formula	symmetry	system	functional	remark	CBM depth below vacuum [eV]
WMo2SSe5	Cm	atomically thin sheet, 2-layer	DFT (LDA)	doubtful	4.38
CdPSe2S	C2/m	atomically thin sheet, 2-layer	r²SCAN+D3(BJ)	-	4.08
BaCuBiTe3 (010) surface	P2_1/m	slab thickness = 13.2 Å	DFT (r2SCAN)	-	3.49
SrMg2CrN4 (010) surface	Pmn2_1	slab thickness = 11.2 Å	DFT (r2SCAN)	-	2.65
CaZnAsH (11-20) surface	R-3m	slab thickness = 6.1 Å	DFT (r2SCAN)	-	3.11
ScSbS3	P2_1/m	atomically thin sheet, 1-layer-thick film	r²SCAN+D3(BJ)	-	4.74
CaF2-type uranium dinitride (111) surface	-	slab thickness = 15.1 Å	DFT-PBEsol	-	4.67
HgZn2SSe2 (100) surface	I-4m2	slab thickness = 4.0 Å	N12-SX	-	3.11